The reaction O-[C3H9Si]* + AlEt3 → O-AlEt2* + [C3H9Si]Et (AlEt3 = triethylaluminium) at a full inhibitor layer of (dimethylamino)trimethylsilane (bound by SiMe3(NMe2) + H* → SiC3H9* + C2H7N; 2.8 per nm²), less one molecule per cell, on amorphous SiO2 with 4.1 OH per nm² (1.45 nm² cell, gas at 10 Pa) was studied in transition-state theory on rev-vdW-DF2//r²SCAN+rVV10 (remark: not checked against measurements; one patch of a glass that a learned potential made; the slab has a lower form; with estimated vibrations), where its log10 of the net rate per site in s⁻¹ at 150 °C, ignoring competing reactions equals -20.4, its log10 of the net rate per site in s⁻¹ at 250 °C, ignoring competing reactions equals -16.9 and its log10 of the net rate per site in s⁻¹ at 350 °C, ignoring competing reactions equals -14.6.

The reaction [C2H2N3]* + MoCl5 → Cl* + [C2H2N3]MoCl4 at a full inhibitor layer of 1,2,4-triazole (bound by triazole + NH2* → C2H2N3* + NH3; 3.4 per nm²), less one molecule per cell, on non-crystalline Si3N4 with 4.3 surface NH2 and 4.3 surface NH per square nanometer (at a gas pressure of 10 Pa, in a 1.16 nm² simulation cell) was studied in transition-state theory on HSE06-D3(BJ)//r²SCAN+rVV10 (remark: not checked against measurements; its edge-sharing tetrahedra may be unusually reactive; one patch of a glass that a learned potential made; the slab has a lower form; with estimated vibrations), where its log10 of the net rate per site in s⁻¹ at 250 °C, ignoring competing reactions equals -6.6, its log10 of the net rate per site in s⁻¹ at 400 °C, ignoring competing reactions equals -3.7 and its log10 of the net rate per site in s⁻¹ at 550 °C, ignoring competing reactions equals -3.2.

Within transition-state theory on rev-vdW-DF2//r²SCAN+rVV10, the reaction Ru(EtCp)2 → C14H17Ru* + H* (by C-H scission; Ru(EtCp)2 = bis(ethylcyclopentadienyl)ruthenium) at a full inhibitor layer of iodoethane (bound by EtI → C2H4* + I* + ½ H2; 2.5 per nm²) on bare Ru(0001) (1.57 nm² cell, gas at 10 Pa) (remark: not checked against measurements; assumes that the H is carried off; the inhibitors move aside, over an unknown barrier; with estimated vibrations) is found to have a log10 of the net rate per site in s⁻¹ at 150 °C, ignoring competing reactions of -5.1, a log10 of the net rate per site in s⁻¹ at 250 °C, ignoring competing reactions of -4.5 and a log10 of the net rate per site in s⁻¹ at 350 °C, ignoring competing reactions of -4.0.